Computed values

1. amorphous In-Zn oxide (In:Zn = 1:5), Zn atom (bonded to 4 O at 1.92 to 2.02 Å) (the higher in coupling of 2 such), defect-free, quenched sample 5: r²SCAN (remark: such values missed their lab check; a learned potential made the glass) quadrupole coupling C_Q of ⁶⁷Zn -14.7 MHz, field-gradient asymmetry η 0.88
2. In-Ga-Zn oxide (amorphous, 2:1:3 metal atomic ratio), Zn atom (bonded to 4 O; to 5 O without the defect; 2.35 Å from the defect) at an O vacancy holding one H (charge -1; as H on metal; the missing O was bonded to 3 In and 1 Zn; nearest metals In at 2.0 Å, In at 2.1 Å, Zn at 2.4 Å, Zn at 3.2 Å and Zn at 3.2 Å): HSE06 on r²SCAN geometries (remark: such values missed their lab check; a learned potential made the glass; it may ionize in a larger cell; metals trap two of the electrons, and in HSE06 such forms are almost never as stable as charge +1; includes a lasting rearrangement of the glass) quadrupole coupling C_Q of ⁶⁷Zn 18.6 MHz
3. amorphous oxide of Ga and Zn in the atomic ratio 1:2, Zn atom (bonded to 5 O; 3.81 Å from the defect) at an O vacancy holding two H (charge 0; as two H on metals; the missing O was bonded to 1 Ga and 3 Zn; nearest metals Ga at 1.7 Å, Zn at 2.2 Å, Zn at 2.4 Å, Zn at 2.5 Å and Zn at 3.3 Å): HSE06 on r²SCAN geometries (remark: such values missed their lab check; a learned potential made the glass; includes a lasting rearrangement of the glass) quadrupole coupling C_Q of ⁶⁷Zn -13.6 MHz
4. amorphous In-Zn oxide (In:Zn = 1:2), Zn atom (bonded to 4 O at 1.95 to 2.02 Å) (the lower in coupling of 2 such), defect-free, quenched sample 7: r²SCAN (remark: such values missed their lab check; a learned potential made the glass) quadrupole coupling C_Q of ⁶⁷Zn -11.9 MHz, field-gradient asymmetry η 0.28
5. amorphous oxide of Ga and Zn in the atomic ratio 1:5, Zn atom (bonded to 4 O; 3.09 Å from the defect) at interstitial H (charge +1; as a hydroxyl; nearest metals Ga at 2.4 Å, Zn at 2.4 Å, Zn at 2.5 Å, Ga at 2.6 Å and Zn at 2.7 Å): r²SCAN (remark: such values missed their lab check; a learned potential made the glass) quadrupole coupling C_Q of ⁶⁷Zn -28.8 MHz, field-gradient asymmetry η 0.46
6. In-Ga-Zn oxide (amorphous, 1:3:6 metal atomic ratio), Zn atom (bonded to 4 O; 3.19 Å from the defect) at interstitial H (charge +1; as a hydroxyl; nearest metals Ga at 2.4 Å, Ga at 2.5 Å, Zn at 2.6 Å, Zn at 2.7 Å and Ga at 2.9 Å): r²SCAN (remark: such values missed their lab check; a learned potential made the glass) quadrupole coupling C_Q of ⁶⁷Zn 18.5 MHz, field-gradient asymmetry η 0.68
7. amorphous oxide of In and Zn in the atomic ratio 1:3, Zn atom (bonded to 5 O; to 4 O without the defect; 3.35 Å from the defect) at interstitial H (charge +1; as a hydroxyl; nearest metals Zn at 2.4 Å, Zn at 2.5 Å, Zn at 2.7 Å, In at 2.8 Å and Zn at 3.0 Å): HSE06 on r²SCAN geometries (remark: such values missed their lab check; a learned potential made the glass) quadrupole coupling C_Q of ⁶⁷Zn -23.8 MHz
8. amorphous Ga-Zn oxide (Ga:Zn = 2:1), Zn atom (bonded to 4 O; 2.98 Å from the defect) at interstitial H (charge -1; as H on metal; nearest metals Ga at 1.6 Å, Zn at 1.8 Å, Zn at 3.0 Å, Ga at 3.4 Å and Ga at 3.4 Å): LAK on r²SCAN geometries (remark: such values missed their lab check; a learned potential made the glass; usually not the lowest form at this charge) quadrupole coupling C_Q of ⁶⁷Zn 19.4 MHz